{"compound": "wurtzite GaN", "system": "nitrogen-scandium pair (N_i–Sc_Ga), defect charge of -1", "method": "DFT (r2SCAN)", "remark": "such values missed their lab check", "N 1s BE shift vs. defect-free bulk in the initial-state approximation (single atom 3.2 Å from the defect centre, higher-valued of 2 environments at this distance) [eV]": -0.48, "initial-state N 1s BE shift vs. pristine bulk (one atom, 3.3 Å from defect center) [eV]": -0.42, "initial-state N 1s BE shift vs. pristine bulk (one atom, 4.1 Å from defect center) [eV]": -0.23}
{"compound": "β-Si3N4", "system": "hafnium-hafnium pair (Hf_Si–Hf_Si), defect charge of -2", "method": "DFT (r2SCAN)", "remark": "such values missed their lab check", "initial-state N 1s BE shift vs. pristine bulk (one atom, 1.3 Å from defect center) [eV]": -2.46, "initial-state Si 2p BE shift vs. pristine bulk (one atom, 2.3 Å from defect center) [eV]": -1.90, "initial-state N 1s BE shift vs. pristine bulk (one atom, 2.6 Å from defect center) [eV]": -2.47, "initial-state N 1s BE shift vs. pristine bulk (one atom at 2.7 Å from the defect center, lower-valued of 2 distinct environments there) [eV]": -1.93, "N 1s BE shift vs. defect-free bulk in the initial-state approximation (single atom 2.7 Å from the defect centre, higher-valued of 2 environments at this distance) [eV]": -1.53, "initial-state Si 2p BE shift vs. pristine bulk (one atom, 2.9 Å from defect center) [eV]": -1.54}